At the r2SCAN level, the (11-20) surface of Al2O3 (R3m) (6.0 Å film) shows a mean nearest-neighbour (NN) spacing of 1.772 angstrom, a film thickness t from the outermost nuclear positions of 4.948 angstrom and a separation of the closest pair of atoms of 1.683 angstrom.
At the PBE level, the (010) surface of HfTiSi4 (Amm2) (3.6 Å film) shows a mean nearest-neighbour (NN) spacing of 2.440 angstrom, a film thickness t from the outermost nuclear positions of 4.668 angstrom and a separation of the closest pair of atoms of 2.349 angstrom.
According to PBE, the (010) surface of MnP-type PdSi (Pnma) (3.5 Å film) has a mean nearest-neighbour (NN) spacing of 2.349 angstrom, a film thickness t from the outermost nuclear positions of 1.423 angstrom and a separation of the closest pair of atoms of 2.349 angstrom.
At the PBEsol level, the (11-20) facet of L11 NiCu (t_film = 3.7 Å) shows a mean nearest-neighbour (NN) spacing of 2.370 angstrom, a film thickness t from the outermost nuclear positions of 2.429 angstrom and a separation of the closest pair of atoms of 2.257 angstrom.
According to PBEsol, the (001) facet of fcc Co (t_film = 3.5 Å) has a mean nearest-neighbour (NN) spacing of 2.335 angstrom, a film thickness t from the outermost nuclear positions of 1.563 angstrom and a separation of the closest pair of atoms of 2.335 angstrom.
According to r2SCAN+D3(BJ), a freestanding sheet of rhombohedral Bi1 Sb1 Se2 Te1 (R3m) (1L nanosheet) has a mean nearest-neighbour (NN) spacing of 2.896 angstrom, a distance between the outermost atomic planes of 7.216 angstrom and an a of 4.155 angstrom.
According to PBEsol, the (100) facet of orthorhombic Ir3 Li1 (Imm2) (t_film = 4.0 Å) has a mean nearest-neighbour (NN) spacing of 2.517 angstrom, a film thickness t from the outermost nuclear positions of 3.293 angstrom and a separation of the closest pair of atoms of 2.403 angstrom.
According to r2SCAN, the (11-20) facet of CuPt-ordered GaAlAs2 (t_film = 4.0 Å) has a mean nearest-neighbour (NN) spacing of 2.386 angstrom, a film thickness t from the outermost nuclear positions of 2.466 angstrom and a separation of the closest pair of atoms of 2.385 angstrom.
According to PBEsol, the (110) surface of δ′-Ti2N (I41/amd) (4.4 Å film) has a mean nearest-neighbour (NN) spacing of 1.953 angstrom, a film thickness t from the outermost nuclear positions of 2.826 angstrom and a separation of the closest pair of atoms of 1.916 angstrom.
According to PBE, the (0001) facet of D019 MoRh3 (P6_3/mmc) (t_film = 8.7 Å) has a mean nearest-neighbour (NN) spacing of 2.604 angstrom, a film thickness t from the outermost nuclear positions of 6.512 angstrom and a separation of the closest pair of atoms of 2.598 angstrom.
According to r2SCAN+D3(BJ), a freestanding sheet of rhombohedral Ga1 In1 Se1 Te1 (R3m) (3-layer) has a mean nearest-neighbour (NN) spacing of 2.633 angstrom, a distance between the outermost atomic planes of 22.06 angstrom and an average layer spacing d_avg of 8.465 angstrom.
At the PBE level, the (100) facet of orthorhombic Cd1 Pb1 Te2 (Pmn2_1) (t_film = 9.1 Å) shows a mean nearest-neighbour (NN) spacing of 2.998 angstrom, a film thickness t from the outermost nuclear positions of 7.980 angstrom and a separation of the closest pair of atoms of 2.898 angstrom.